Within r²SCAN+rVV10, BaNaHTe in P-6m2 is found to have a net magnetic moment of 0.0 μB per atom.
Within r²SCAN, W₃Lu₂Ba₆O₁₈ in R-3m is found to have a formation energy of -3.1 eV per atom.